First-principles data

bixbyite In2O3 in Ia-3, N on O's site next to Sn on In's site, in its lowest form at each charge
functional: HSE06 hybrid DFT
remark: not checked against measurements
charge-state transition level (+/0) referenced to the VBM: 1.38 eV
linear pressure coefficient of ε(+1/0) − E_VBM: -4 meV/GPa
pressure coefficient of the energy separation from the (+1/0) level up to the CBM: 41 meV/GPa

zircon-type ZrSiO4, B-on-Zr substitution
functional: DD-RSH-CAM
remark: a charge may not be stable; this method missed its lab check
charge-state transition level (2+/+) referenced to the VBM: 2.13 eV
charge-state transition level (2+/+) under the CBM: 5.87 eV
charge-state transition level (+/0) referenced to the VBM: 2.20 eV
charge-state transition level (+/0) under the CBM: 5.80 eV
charge-state transition level (0/-) referenced to the VBM: 2.43 eV
charge-state transition level (0/-) under the CBM: 5.56 eV

S adatom on free-standing monolayer InSe
functional: r2SCAN+rVV10+SOC
remark: the same atoms are lower as another defect; such values missed their lab check
charge-state transition level (+/0) referenced to the VBM: -0.21 eV
charge-state transition level (+/0) under the CBM: 2.26 eV
vacuum-aligned ε(+1/0): -6.45 eV
charge-state transition level (0/-) referenced to the VBM: 2.40 eV
charge-state transition level (0/-) under the CBM: -0.36 eV
vacuum-aligned ε(0/-1): -3.84 eV

cubic zinc sulfide, N-on-S substitution, net spin moment: 0 μB for charge +1, 1 μB for charge 0
functional: DD-r2SCAN
remark: it has rearranged away from the named sites
charge-state transition level (+/0) referenced to the VBM: 0.10 eV
charge-state transition level (+/0) under the CBM: 3.84 eV

rock salt lead sulfide, Au in an interstitial position
functional: r2SCAN+rVV10 with HSE06 band edges + a hydrogenic model with r2SCAN's band mass
remark: a lower state may be missing; spin-orbit coupling matters here, and is left out; less sure for a partly filled d or f shell; this method missed its lab check
charge-state transition level (+/0) referenced to the VBM: 0.80 eV
charge-state transition level (+/0) under the CBM: 0.00 eV

β-silicon nitride, defect pair of a N-site vacancy and a Hf-on-Si substitution, N site with 3 Si ligands, mean bond length 1.74 Å, net spin moment 1 μB when the charge is -2 and 0 μB when it is -3
functional: HISS
remark: this method missed its lab check
charge-state transition level (2-/3-) referenced to the VBM: 6.24 eV
charge-state transition level (2-/3-) under the CBM: 0.39 eV

hexagonal lanthanum oxide, defect pair of an O-site vacancy and a Sr-on-La substitution, charge-state-specific ground-state geometry
functional: HSE06 hybrid DFT
remark: not checked against measurements
charge-state transition level (0/-) referenced to the VBM: 4.35 eV
linear pressure coefficient of ε(0/-1) − E_VBM: 26 meV/GPa
pressure coefficient of the energy separation from the (0/-1) level up to the CBM: -20 meV/GPa

wurtzite zinc oxide, Te-on-O substitution, net spin moment: 0 μB for charge +2, 1 μB for charge +1
functional: HSE06 hybrid DFT
charge-state transition level (2+/+) referenced to the VBM: 0.79 eV
charge-state transition level (2+/+) under the CBM: 1.75 eV

diamond cubic silicon in Fd-3m, defect pair of interstitial Si and a substitutional B atom, net spin moment: 0 μB for charge +1, 1 μB for charge 0
functional: HISS
remark: one charge is never the lowest (negative U); this method missed its lab check
charge-state transition level (+/0) referenced to the VBM: 1.10 eV
charge-state transition level (+/0) under the CBM: 0.32 eV

α-quartz silica, defect pair of Li in an interstitial position and a C-on-Si substitution, charge-state-specific ground-state geometry
functional: r2SCAN meta-GGA
remark: not checked against measurements
charge-state transition level (+/0) referenced to the VBM: 4.65 eV
linear pressure coefficient of ε(+1/0) − E_VBM: 169 meV/GPa
pressure coefficient of the energy separation from the (+1/0) level up to the CBM: -76 meV/GPa

an extra Cr atom in amorphous InGaZnO4, mean over cells' lowest sites
functional: HSE06 on r2SCAN geometries
remark: not checked against measurements; a learned potential made the glass
charge-state transition level (4+/3+) referenced to the VBM: 0.76 eV

triclinic Ge4Se3S in P-1, H-on-S substitution, ordered phase of the alloy
functional: HSE06 hybrid DFT
remark: this method missed its lab check
charge-state transition level (+/-) referenced to the VBM: 0.82 eV
charge-state transition level (+/-) under the CBM: 0.65 eV

alpha-gallium nitride, defect pair of a Fe-on-Ga substitution and a Cd-on-Ga substitution, charge-state-specific ground-state geometry
functional: HSE06 hybrid DFT
remark: its two charges lie on unlike sites or axes; not checked against measurements
charge-state transition level (0/-) referenced to the VBM: 0.80 eV
linear pressure coefficient of ε(0/-1) − E_VBM: 8 meV/GPa
pressure coefficient of the energy separation from the (0/-1) level up to the CBM: 30 meV/GPa

monoclinic hafnium oxide, defect pair of a Ta-on-Hf substitution and a Lu-on-Hf substitution, charge-state-specific ground-state geometry
functional: HSE06 hybrid DFT
remark: not checked against measurements
charge-state transition level (+/0) referenced to the VBM: 0.30 eV
linear pressure coefficient of ε(+1/0) − E_VBM: -3 meV/GPa
pressure coefficient of the energy separation from the (+1/0) level up to the CBM: 3 meV/GPa

Ta atom inserted into amorphous Si3N4, average of the lowest-energy sites of the cells
functional: r2SCAN meta-GGA
remark: not checked against measurements; a learned potential made the glass; the guest binds to a flaw of the glass in some cells; inside a band
charge-state transition level (4+/3+) referenced to the VBM: -0.20 eV

one extra Sn atom in porous carbon-doped silicon oxide (SiCOH) with two methyl groups for each three Si, average of the lowest-energy sites of the cells
functional: r2SCAN meta-GGA
remark: not checked against measurements; the glass is a bond-switching model
charge-state transition level (2+/+) referenced to the VBM: 1.61 eV
charge-state transition level (+/0) referenced to the VBM: 2.89 eV